{"compound": "Hf₃In₄ intermetallic", "space_group": "P4/mbm", "method": "DFT (r2SCAN)", "remark": "with most of the surface rearranged", "elongation of the equilibrium shape": 1, "flatness of the equilibrium shape": 1.06, "mean surface energy of the equilibrium shape [J/m²]": 1.16, "formation energy of a 5 nm particle [eV per atom]": 0.086, "sphericity of the equilibrium shape": 0.96}
{"compound": "Y₂AgAl₃ intermetallic", "space_group": "R3̄m", "method": "DFT (r2SCAN)", "magnetic moment [μB/atom]": 0.00}
{"compound": "Nb2ReB2", "space_group": "P4/mbm", "system": "(111) surface", "method": "DFT (r2SCAN)", "surface energy [J/m2]": 3.42}
{"compound": "barium tetragermanate (BaGe₄O₉)", "space_group": "P321", "method": "hybrid DFT (HSE06)", "theoretical band gap [eV]": 5.27}
{"compound": "potassium metaplumbate (K₂PbO₃)", "space_group": "Cmc2₁", "method": "HSE06+D3", "magnetic moment [μB/atom]": 0.00}
{"compound": "antiperovskite Y₃InC", "system": "(210) facet", "method": "DFT (r2SCAN)", "surface energy [J/m2]": 1.56}
{"compound": "niobium molybdenum oxide Nb₂MoO₆", "space_group": "P2₁/c", "method": "r²SCAN+rVV10", "bulk modulus [GPa]": 251}
{"compound": "strontium thulium gallium selenide Sr₂TmGaSe₅", "space_group": "Cmc2₁", "system": "copper in an interstitial position", "method": "r²SCAN+rVV10", "remark": "4f moments left out", "binding energy of one added Cu atom [eV]": -1.62, "volume that one added Cu atom takes up [Å³]": 14.8, "change of the cell's net moment with one Cu atom added [μB]": 0.00}